Within r²SCAN, Nb6Co7 mu phase (remark: the magnetic order is undecided) is found to have a magnetization M of 0.0 Bohr magnetons per atom. Within AFQMC on cohesion (with the RPA's size correction), TeO3 (R-3c) is found to have an AFQMC cohesive energy of 3.55 eV per atom and a relative correlation contribution to the cohesive energy of 70 %. Fe3Pt4 (R3) was studied in r²SCAN, where its maximum magnetic moment on an individual atom equals 3.29 μ_B, its magnetic polarization J equals 1.29 T, its magnitude of the spin polarisation P at the Fermi energy equals 59 % and its energy gain of the FM state over the most stable alternative spin configuration equals 67 meV per magnetic atom. YZn2MoO6 (P1) was studied in r²SCAN, where its cell volume per atom equals 12 Å3/atom. Within r2SCAN+DMFT at 600 K with a fixed double counting, paramagnetic, Nb6Mn6Zn2GeSi3 (P-6) (double counting: fixed, bands: r2scan, kelvin: 600) is found to have a DMFT-calculated electronic gap of the paramagnet of 0.0 eV and a maximum DMFT instantaneous local moment √⟨m_z²⟩ of 2.30 μ_B. Fe3Ti2N3 (I4/mmm) was studied in r²SCAN, where its maximum magnetic moment on an individual atom equals 3.08 μ_B, its magnetic polarization J equals 1.16 T, its magnitude of the spin polarisation P at the Fermi energy equals 24 % and its energy gain of the FM state over the most stable alternative spin configuration equals 11 meV per magnetic atom. Pd6CuCd5 (Immm) was studied in r²SCAN, where its ΔEf equals -0.4 eV per atom. Au2ZrTiO5 (R-3m) was studied in r2SCAN+U, where its ΔEf equals -2.2 eV per atom. beta-SrBr2 (Fm-3m) was studied in r²SCAN, where its magnetization M equals 0.0 Bohr magnetons per atom. La3Cu2GaO9 (P-3c1) was studied in r2SCAN+U, where its crystal density equals 7.19 g/cm3 and its signed distance to the hull of all other phases (positive above) equals 27 meV/atom. Within HSE06, VTcO4 (I4_1md) is found to have a calculated Eg (direct) of 1.48 eV. Within r²SCAN, TcNi2B2 (C2/m) is found to have a crystal density of 8.53 g/cm3, a signed distance to the hull of all other phases (positive above) of 23 meV/atom, a cohesive energy (E_coh) of 5.91 eV per atom and a total DOS at the Fermi energy of 0.46 per eV per atom. Within r²SCAN, the (110) surface of CaCu6O8 (Fm-3m) is found to have an E_surf of 0.9 J/m². Within r2SCAN+rVV10, CmPS3 (P-1) is found to have a calculated Eg (direct) of 2.28 eV. NaBiCu2F8 (I422) was studied in r2SCAN+U, where its maximum magnetic moment on an individual atom equals 0.79 μ_B, its magnetic polarization J equals 0.00 T and its energy gain of the FM state over the most stable alternative spin configuration equals -1 meV per magnetic atom. Within r²SCAN, Pt3Ge5 (Pmn2_1) is found to have a calculated energy gap of 0.0 eV. Sr2B (C2/m) was studied in r²SCAN, where its crystal density equals 2.71 g/cm3, its cohesive energy (E_coh) equals 3.38 eV per atom and its total DOS at the Fermi energy equals 0.46 per eV per atom. Cs3RbPb2Sn2 (C2) was studied in r2SCAN+rVV10, where its cell volume per atom equals 47 Å3/atom. NiPd5Hg4 (P4/m) was studied in r²SCAN, where its cell volume per atom equals 17 Å3/atom. GeSe (P2_1/m) was studied in optB86b-vdW, where its ΔEf equals -0.2 eV per atom. Experimentally, GeSe (Pnma) has a formation enthalpy of -50.3 kJ/mol (298.15 K). InGe3N3 (Pm) was studied in r²SCAN, where its crystal density equals 5.70 g/cm3, its signed distance to the hull of all other phases (positive above) equals 69 meV/atom, its cohesive energy (E_coh) equals 4.11 eV per atom and its total DOS at the Fermi energy equals 0.11 per eV per atom. Within r²SCAN, ZrRu2O5 (Cmcm) is found to have a crystal density of 6.25 g/cm3, a signed distance to the hull of all other phases (positive above) of 284 meV/atom, a cohesive energy (E_coh) of 5.85 eV per atom and a total DOS at the Fermi energy of 0.24 per eV per atom. Within r2SCAN+rVV10, YZrAsS5 (P2_1) is found to have a calculated energy gap of 1.5 eV. Within r²SCAN, Ba3RuO5 (P4/mmm) is found to have a crystal density of 7.02 g/cm3, a signed distance to the hull of all other phases (positive above) of 281 meV/atom and a cohesive energy (E_coh) of 5.08 eV per atom. W3O8 (Cmmm) was studied in r2SCAN+U+rVV10, where its maximum magnetic moment on an individual atom equals 0.52 μ_B, its magnetic polarization J equals 0.06 T, its magnitude of the spin polarisation P at the Fermi energy equals 21 % and its energy gain of the FM state over the most stable alternative spin configuration equals 180.3 meV per magnetic atom. The (100) facet of Rh2O3(II)-type Al2O3 was studied in r²SCAN, where its E_surf equals 1.6 J/m². When Al2O3 (phase not stated) is measured, the mean surface energy is 0.905 J/m² (face). Within r2SCAN+U, CuHgO2 (P4_12_12) is found to have a cell volume per atom of 14 Å3/atom. Within RPBE, CaBe2P2 (P-3m1) (compare: elements) is found to have a V_RPBE of 16.46 Å3/atom and an energy of formation E_f at the RPBE level of -0.720 eV per atom. Within PBEsol+DMFT at 600 K with a fixed double counting, paramagnetic, HfTi2Cr3Ge3 (Amm2) (double counting: fixed, bands: pbesol, kelvin: 600) is found to have a DMFT-calculated electronic gap of the paramagnet of 0.0 eV, a correlation-induced mass enhancement calculated with DMFT of 2.15, a linear specific-heat coefficient γ (DMFT, per f.u.) of 91.3 mJ/(mol K²), a max. long-lived local moment mz (DMFT, PM phase) of 1.30 μ_B and a maximum DMFT instantaneous local moment √⟨m_z²⟩ of 2.36 μ_B. Within r2SCAN+rVV10, NiAu2As2 (P2_1/c) is found to have a crystal density of 11.89 g/cm3, a signed distance to the hull of all other phases (positive above) of 36 meV/atom, a cohesive energy (E_coh) of 3.88 eV per atom and a total DOS at the Fermi energy of 0.30 per eV per atom. Within r2SCAN+DMFT at 600 K with J = 0.2 eV and a fixed double counting, paramagnetic, Nb2Fe (I4/mmm) (j: 0.2, double counting: fixed, bands: r2scan, kelvin: 600) is found to have a DMFT-calculated electronic gap of the paramagnet of 0.0 eV, a correlation-induced mass enhancement calculated with DMFT of 1.34, a linear specific-heat coefficient γ (DMFT, per f.u.) of 15.4 mJ/(mol K²), a max. long-lived local moment mz (DMFT, PM phase) of 0.28 μ_B and a maximum DMFT instantaneous local moment √⟨m_z²⟩ of 1.65 μ_B. CuPt2ScO6 (P-1) was studied in r²SCAN, where its cell volume per atom equals 11 Å3/atom.